We ran HSE06 on r2SCAN geometries on F-43m SiGe containing 3.7×10²⁰ cm⁻³ of Se_Si defects (1.56% of Si sites) (ordered alloy at its undoped r2SCAN lattice constants, regularly spaced neutral dopants with local -43m symmetry, without spin-orbit effects) (remark: not checked against measurements; its carriers are neither clearly free nor bound) and found that its VBM shift upon doping, with host-core alignment is -0.044 eV, its spectral weight P_Km(k) of the valence band edge state is 98 % and its atom-projected weight of Se at the valence band edge E_V is 0.8 %.
We ran PBE0-D3(BJ)//ωB97X-D3(BJ) on the electron-impact fragmentation of Fe(CO)4(PF3) gas into the positive ion Fe(CO)4⁺ and the negative ion PF3⁻ (remark: not checked against measurements; the double hybrid and the other functionals disagree; a ground state's spin is unsure) and found that its 0 K thermochemical threshold energy is 9.04 eV.
When interstitial C close to the interfaces between SiO2 and both polar basal faces of 4H-SiC (model 3) (a-SiO2 on 4H-SiC(0001), Si face, interface 1, 4.8 Å into the SiO2, neighbours 1 O, 1 Si at q = +2, 1 O, 2 Si at q = -2) is calculated with HSE06 (remark: one site in one model; its depth differs with its charge), the total spin magnetization in charge state +1 is 1 μB, the closest-neighbor bond length of the C atom, to O, charge state +1 is 1.164 Å, the partial charge of the carbon atom from intrinsic atomic orbitals, charge state +1 is -0.03 e and the maximum Hirshfeld spin moment on a single atom (O), charge state +1 is 0.39 μB.
When the vacancy–S complex (VC–SC) in 4H-silicon carbide (4H polytype, charge +1, spin 1/2, on the hexagonal site of C and the quasi-cubic site of C, about Cs symmetry, nucleus: S with 4 Si at 2.15 to 2.44 Å, part of the defect, 3.48 Å from the atom with the most spin) is calculated with HSE06 (remark: the isotropic part lacks core polarization), the ³³S A-tensor eigenvalue with the smallest absolute value is -7.30 MHz, the principal component of A(³³S) with the second-largest magnitude is -7.40 MHz and the largest-magnitude principal value of the ³³S hyperfine tensor is -8.40 MHz.
When Si on the Hf site (SiHf) in ferroelectric orthorhombic hafnium oxide (M_tot = 1 μ_B at q = +1, M_tot = 0 μ_B at q = 0) is calculated with DD-r2SCAN (remark: from an extrapolated curve; such barriers missed their lab check, and real ones can be far lower), the Marcus-theory energy barrier to electron capture, initial charge +1 is 1.98 eV, the ΔE_b for hole capture, q = 0 (classical, from potential energy curves along the configuration coordinate) is 0.01 eV and the Marcus barrier for hole capture in charge state 0 is 0.02 eV.
We ran r2SCAN+rVV10 on the band of the bend of IrH bonded to 9 Ir (2 modes per cell) at the reacting site after the step OH* → O* + H* (earlier: OH is adsorbed alone) on adsorbate-free Ir(111) (cell area 1.0 nm²) (remark: not checked against measurements; the product may have lower forms) and found that its out-of-plane IR intensity per cell is 0.0 km/mol.
We ran ωB97X-D3(BJ) on the gas-phase oxidative addition Ir(MeCp) + HBr → IrH(MeCp)Br and found that its Br···H distance for the cleaved bond in the product is 2.81 Å, its BO_Mayer(Br–H) of the broken bond in the product is 0.00, its product Ir-Br bond length (bond formed by the reaction) is 2.39 Å, its Mayer bond order of the new Ir-Br bond in the product is 0.92, its product Ir-H bond length (bond formed by the reaction) is 1.60 Å and its Mayer bond order of the new Ir-H bond in the product is 0.93.
When a Ga atom (neighbours O at 1.94, 1.95, 1.99, 2.13 and 2.14 Å; H at 1.66 Å; nearest metal Zn at 2.63 Å; 1.66 Å from the defect) at an O vacancy holding two H (charge 0; as two H on metals; the missing O was bonded to 3 Ga and 1 Zn; nearest metals Ga at 1.7 Å, Ga at 2.0 Å, Ga at 2.4 Å, Zn at 2.7 Å and Ga at 3.5 Å) in amorphous In-Ga-Zn oxide (In:Ga:Zn = 1:4:1) is calculated with LAK on r2SCAN geometries (remark: such values missed their lab check; a learned potential made the glass), the ⁷¹Ga C_Q is -18.6 MHz and the quadrupole asymmetry parameter η is 0.46.